{"formula": "BiSc2SbSe2Te4", "case": "sheet", "xc": "LDA", "remark": "doubtful: it includes the strain energy of another functional's geometry", "formation energy [eV/atom]": -0.71}
{"formula": "LaY5Nb2O14", "sg": "C2/m", "xc": "r²SCAN", "formation energy [eV/atom]": -3.70}
{"formula": "V3BiSb", "sg": "R-3m", "xc": "GGA-PBEsol", "formation energy [eV/atom]": -0.03}
{"formula": "ordered Hf0.8Zr0.2Se2", "sg": "C2/m", "xc": "vdW-DF-C09", "remark": "doubtful: it includes the strain energy of another functional's geometry", "formation energy [eV/atom]": -1.40}
{"formula": "Ta5Al2C3", "sg": "R-3m", "xc": "GGA-PBE", "formation energy [eV/atom]": -0.60}
{"formula": "B2NP", "sg": "R3m", "xc": "PET-OMAD-S (machine-learned potential)", "formation energy [eV/atom]": -0.38}
{"formula": "WMoS3Te", "sg": "Pm", "xc": "r²SCAN+rVV10", "remark": "doubtful: it includes the strain energy of another functional's geometry", "formation energy [eV/atom]": -0.78}
{"formula": "RuV2WO10", "sg": "Pmn21", "xc": "GGA-PBEsol", "remark": "doubtful: it includes the strain energy of another functional's geometry", "formation energy [eV/atom]": -1.87}